lanthanum lutetium titanium oxide (LaLuTiO<sub>5</sub>) in No. 62 | HSE06 hybrid DFT | net magnetization: 0.00 Bohr magnetons per atom
AgHF<sub>2</sub> in No. 38 | r2SCAN meta-GGA | calculated minimum direct energy gap: 2.13 eV
A15 GaMo<sub>3</sub> | r2SCAN meta-GGA | mass per unit volume: 9.86 g/cc | energy above the lowest-energy combination of other phases: -118 meV/atom | atomisation energy per atom: 5.12 eV/atom | DOS(E<sub>F</sub>): 0.44 per eV per atom
Hf-Ga compound HfGa in No. 63, (0 1 0) surface plane | r2SCAN meta-GGA | E<sub>vac</sub> − E<sub>F</sub>: 3.26 eV
MoW<sub>3</sub>Ga<sub>2</sub>Cu<sub>2</sub>O<sub>16</sub> in No. 1 | HSE06 hybrid DFT | calculated E<sub>gap</sub>: 1.77 eV
magnesium indium gallium fluoride (MgInGaF<sub>6</sub>) in No. 62 | r2SCAN meta-GGA | E<sub>form</sub>: -2.99 eV/atom
cadmium tin selenide (CdSnSe<sub>2</sub>) in No. 62 | DFT (PBEsol) | volume: 27.1 Å3/atom
WZrTeO<sub>8</sub> in No. 5 | HSE06 hybrid DFT | calculated minimum direct energy gap: 4.52 eV | calculated SOC-corrected band gap: 4.34 eV